Q: What does HSE give for Sn on Zn's site next to interstitial H in wurtzite ZnO (P63mc)?
A: The association energy for Fermi level at the conduction band minimum (positive if bound) is 0.91 eV and the association energy for neutral pair from neutral constituents (positive if bound) is 0.91 eV.

Task: estimate the r²SCAN result for a carbon-site vacancy paired with silicon-site germanium in 4H-SiC (P63mc).
Answer: association energy for Ge(Si)⁰ + V(C)²⁺ ⇌ (Ge(Si)–V(C))²⁺ (positive if bound) 0.49 eV, association energy for Ge(Si)⁰ + V(C)⁺ ⇌ (Ge(Si)–V(C))⁺ (positive if bound) 0.52 eV, association energy for Ge(Si)⁰ + V(C)⁰ ⇌ (Ge(Si)–V(C))⁰ (positive if bound) 0.57 eV, association energy for Ge(Si)⁰ + V(C)⁻ ⇌ (Ge(Si)–V(C))⁻ (positive if bound) 0.61 eV and association energy for Ge(Si)⁰ + V(C)²⁻ ⇌ (Ge(Si)–V(C))²⁻ (positive if bound) 0.64 eV